Simulation summary

Formula, Space group, Case, Theory, Remark, Result
tetragonal Hf3Ge2, P4/mbm, "substitutional aluminum impurity at the germanium site, 1 of 12 replaced", DFT-PBEsol, -, lattice constant a 7.113 Å; lattice constant c 3.653 Å; mean distance from the doped site to its 9 nearest neighbours 2.782 Å; change in volume per atom 0.357 %
hexagonal WMo6C7, P-6m2, "substitutional vanadium impurity at the molybdenum site (site 1 of 3), dopant: V, 16.7%", SCAN, -, density of states within about 0.4 eV of the Fermi level 0.305 states/eV per atom
trigonal HfZrS2Se2, P3m1, "substitutional arsenic impurity at the sulfur site (next to 3 Zr), 1 of 8 replaced", PBE+D3(BJ), -, lattice constant a 3.668 Å; lattice constant c 11.74 Å; mean distance from the doped site to its 3 nearest neighbours 2.667 Å; change in volume per atom -0.920 %
NiAs-type chromium antimonide, -, "(11-20)-oriented surface, t_film = 4.0 Å", DFT-PBE, -, magnetic moment 1.50 μB per atom
monoclinic Pt2Al9, P21/c, -, DFT-PBEsol, -, density of states within about 0.4 eV of the Fermi level 0.272 states/eV per atom
HfSn3O8, Pmmm, "neutral Sn vacancy (site 3 of 3), 24-atom cell", revTPSS, "doubtful: the moment doesn't fit the electron count, so bands are partly filled on this k-mesh", net spin moment of the cell 2.78 μB; largest spin moment on one atom 0.434 μB
ZnH2O2, -, "neutral missing oxygen atom in a sheet, 35-atom supercell", DFT-PBE, -, height between the outermost atoms 4.043 Å; mean outward shift of the defect site's first shell of neighbours -1.147 Å; largest shift of a host atom 1.147 Å
tetragonal MoGeSi, I4mm, -, DFT-PBEsol, -, lattice constant a 3.243 Å; lattice constant c 8.006 Å